Calculated properties

1. InAl3As2Sb2 [Cmm2], Si substituting for As, 25% Si: HSE06 calculated maximum gap around the Fermi energy 0.935 eV, calculated HOMO-LUMO energy gap ΔE_HL 0.000 eV
2. cubic F6MgZr, Zr-site Ta (Ta_Zr), substitution level 1/4: HSE06 calculated maximum gap around the Fermi energy 6.558 eV, calculated HOMO-LUMO energy gap ΔE_HL 1.990 eV, net magnetic moment of the simulation cell (spin only) 1 Bohr magnetons, maximum atom-resolved spin moment 0.806 Bohr magnetons
3. Al6As5Sb [C222], neutral Sb-on-Al antisite (next to 4 As), 24-atom cell: HSE06 calculated maximum gap around the Fermi energy 0.489 eV, calculated HOMO-LUMO energy gap ΔE_HL 0.000 eV
4. C6Si5Sn [Pmm2], neutral Sn vacancy defect (Vac_Sn), supercell of 48 atoms: HSE06 calculated maximum gap around the Fermi energy 1.643 eV, calculated HOMO-LUMO energy gap ΔE_HL 1.643 eV, net magnetic moment of the simulation cell (spin only) 2 Bohr magnetons, maximum atom-resolved spin moment 0.495 Bohr magnetons
5. AlGa2Li3O6 [C2/m], Li-site Ni (Ni_Li) (site 2 of 2), substitution level 1/12: PBEsol calculated maximum gap around the Fermi energy 0.570 eV, calculated HOMO-LUMO energy gap ΔE_HL 0.063 eV
6. Cu2LaO2Te2Y [P4mm], neutral O vacancy defect (Vac_O), supercell of 32 atoms: GW (G0W0 from HSE06) calculated maximum gap around the Fermi energy 1.412 eV, calculated HOMO-LUMO energy gap ΔE_HL 1.412 eV
7. In2PbTe4Th [P2/m], In-site Zn (Zn_In) (site 1 of 2), substitution level 1/8: r2SCAN-L calculated maximum gap around the Fermi energy 0.522 eV, calculated HOMO-LUMO energy gap ΔE_HL 0.000 eV
8. Pb4Se2SnTe3 [C2/m]: HSE06 calculated maximum gap around the Fermi energy 0.753 eV, calculated HOMO-LUMO energy gap ΔE_HL 0.753 eV
9. GeSi11 [P31m]: HSE06 calculated maximum gap around the Fermi energy 1.112 eV, calculated HOMO-LUMO energy gap ΔE_HL 1.112 eV
10. O3TiV [R3c]: CAM-B3LYP calculated maximum gap around the Fermi energy 3.685 eV, calculated HOMO-LUMO energy gap ΔE_HL 3.685 eV, maximum atom-resolved spin moment 2.375 Bohr magnetons
11. Ga3Al4P6As [Cm], In substituting for Ga (site 1 of 3), 1 in 9: LC-ωPBE calculated maximum gap around the Fermi energy 6.493 eV, calculated HOMO-LUMO energy gap ΔE_HL 6.493 eV
12. C6CoCs2LiN6 [Fm-3m]: DD-RSH-CAM calculated maximum gap around the Fermi energy 9.977 eV, calculated HOMO-LUMO energy gap ΔE_HL 9.977 eV